Simulation summary

At the RPBE//r2SCAN+rVV10 level, the reaction HBr(g) → Br(surface) + 1/2 H2(g) on Rh(111) slab, initially bare, with Br surface coverage of 1.3 atoms per square nanometre (cell area 0.75 nm²) (remark: r2SCAN+rVV10 missed its lab check; its electronic state is in doubt; r2SCAN+rVV10's magnetism here may be an artefact) shows a mean reaction energy (from zero up to this coverage) of -1.11 eV. At the HSE06 on r2SCAN geometries level, an In atom (neighbours O at 2.11, 2.14 and 2.19 Å; H at 1.91 Å; nearest metal Zn at 3.06 Å; 1.91 Å from the defect) with the most spin in its sphere at an O vacancy with one H 3.6 Å away (charge 0; as H on metal; the missing O was bonded to 3 In; the metals nearest to the vacant site are In at 2.0 Å, In at 2.0 Å, In at 2.7 Å, In at 3.4 Å and In at 3.5 Å) in amorphous In-Zn-O with In:Zn = 2:1 (remark: not checked against measurements; a learned potential made the glass; it may ionize in a larger cell; this method's Ga and In couplings were 30 to 70% too small in two measured radicals; the isotropic part lacks core polarization; this form is never the stable one in HSE06) shows an isotropic ¹¹⁵In hyperfine coupling of 2604 MHz, a principal ¹¹⁵In hyperfine value (smallest in size) of 2513 MHz, a principal ¹¹⁵In hyperfine value (middle in size) of 2515 MHz and a principal ¹¹⁵In hyperfine value (largest in size) of 2782 MHz. According to HSE06 on r2SCAN geometries, a Ga atom (bonded to 5 O; 3.50 Å from the defect) at an O vacancy with two H 4.2 and 7.2 Å away (charge +2; as one H on metal and a hydroxyl; the missing O was bonded to 3 Ga; the metals nearest to the vacant site are Ga at 1.9 Å, Ga at 2.2 Å, Ga at 2.3 Å, Ga at 3.0 Å and Ga at 3.0 Å) in amorphous In-Ga oxide (In:Ga = 1:5) (remark: such values missed their lab check; a learned potential made the glass) has a quadrupole coupling C_Q of ⁷¹Ga of 16.5 MHz. At the TASK level, an O vacancy near the interface of monoclinic ZrO2(001) on amorphous SiO2 (0.8 Å into the monoclinic ZrO2 from interface 2, at a site bonded to 2 Zr) (remark: one site in one model; the same calculation in HSE06 missed its lab check) shows a transition level above valence band of monoclinic ZrO2 (+2/+1) of 3.39 eV, a transition level above valence band of monoclinic ZrO2 (+1/0) of 3.93 eV and a transition level above valence band of monoclinic ZrO2 (0/-1) of 4.65 eV. According to r2SCAN ΔSCF on r2SCAN+rVV10 geometries, a C atom (bonded to 3 H and C; C-C 1.47 Å) of intact adsorbed acetylacetone (enol) on AlN(0001) surface with three F atoms per four surface Al atoms (adsorption density 1.00 nm⁻²) (remark: not checked against measurements; the slab has an unscreened polarization field; a bond of the surface opens) has a core-level C 1s binding-energy shift (relative to C bonded to 3 H and C in gaseous Hacac, 1.50 Å from its heavy neighbour) of -0.28 eV, an initial-state part of the C 1s shift (relative to C bonded to 3 H and C in gaseous Hacac, 1.50 Å from its heavy neighbour) of 0.74 eV and a final-state (screening) part of the C 1s shift (relative to C bonded to 3 H and C in gaseous Hacac, 1.50 Å from its heavy neighbour) of -1.02 eV. At the r2SCAN level, Zn at the coincidence interface of Ru(0001) with Ti(0001) (substituting on the most open Ru site, one solute atom per 1.01 nm², matched at 16:13 surface cells, rotated by 13.9°, Ti strained by 2.2% and 2.2%) (remark: not checked against measurements; an idealized interface, with no sites tried inside the Ti) shows a segregation energy from a substitutional site in bulk Ru (negative if bound) of -0.48 eV. At the RPBE level, diffusion of the Si vacancy along the coincidence interface of Si-terminated CoSi2(111) with Ti(0001) (7:12 coincidence cell, rotation angle 10.9°, Ti strained by -2.2% and -2.2%) (remark: the same calculation in r2SCAN missed its lab check; an idealized interface; metastable, as the host can rebuild around the defect; not relaxed in its magnetic state; the interface was relaxed in a higher electronic state) shows a migration barrier (along [-101]) of 1.35 eV, a migration barrier (along [1-21]) of 1.35 eV, a migration barrier in the easiest direction minus the bulk's of -0.29 eV and a migration barrier in the easiest direction minus the bulk's, plus the segregation energy of -0.79 eV. According to r2SCAN+rVV10, an isolated Ag adatom on Ir(111) under 1.5% biaxial compressive strain (remark: not checked against measurements) has a hopping diffusion barrier in the easiest direction of 0.103 eV.